cubic perovskite CsHgF3 [Pm-3m] was studied in HSE06, where its computed band gap equals 2.44 eV.